{"compound": "pristine p(2×2)-reconstructed Si(100) with buckled dimers", "system": "Sn atom (bonded to 4 N) of intact adsorbed Sn(NMe2)4, coverage 0.85 per nm²", "method": "r²SCAN ΔSCF on r²SCAN+rVV10 geometries", "remark": "not checked against measurements; at best metastable, as a reacted form is lower", "initial-state part of the Sn 3d5/2 shift (relative to Sn bonded to 4 N in gaseous Sn(NMe2)4) [eV]": 1.91}